Task: estimate the r2SCAN+rVV10 result for a C atom (bonded to O and Co, and to Cu of the surface; one of 4 alike) of intact adsorbed Co2(CO)8 on bare Cu(111) surface (adsorbed at a surface density of 1.14 × 10¹⁴ per cm²) (remark: at best metastable, as a reacted form is lower).
Answer: C-O bond distance 1.17 Å, C-Co bond distance 1.95 Å, C–Cu bond length to the surface 1.99 Å and z coordinate relative to the highest non-hydrogen atom of the slab without adsorbate 2.0 Å

Task: estimate the HSE06 at r2SCAN's lattice result for a defect pair of carbon on the oxygen site and yttrium on the hafnium site in polar orthorhombic HfO2 [Pca21] (C1-symmetric defect at the 4-fold O site, q = 0).
Answer: C-O bond distance at the defect site 1.440 Å

Task: estimate the r2SCAN+rVV10 result for a C atom (bonded to O and 2 C, and to O of the surface) of intact adsorbed acetylacetone (enol) on clean β-Ga2O3(010) surface (adsorbed at a surface density of 0.73 × 10¹⁴ per cm²) (remark: the surface is metastable, as it has a lower form; at best metastable, as a reacted form is lower; a bond of the surface opens).
Answer: C-O bond distance 1.39 Å, shortest C-C bond distance 1.52 Å, longest C–C bond 1.56 Å, C–O bond length to the surface 1.42 Å and z coordinate relative to the highest non-hydrogen atom of the slab without adsorbate 1.6 Å

Task: estimate the r2SCAN+rVV10 result for a C atom (bonded to O and Co, and to 3 Ru of the surface; one of 3 alike) of intact adsorbed Co(CO)3(NO) on Ru(0001) surface with a 1/4 ML p(2×2) oxygen adlayer in hcp hollow sites (adsorbed at a surface density of 0.99 × 10¹⁴ per cm²).
Answer: C-O bond distance 1.23 Å, C-Co bond distance 1.87 Å, d_min(C_ads–Ru_surf) 2.16 Å, distance from C to the farthest surface Ru atom bonded to it 2.17 Å and z coordinate relative to the highest non-hydrogen atom of the slab without adsorbate 0.4 Å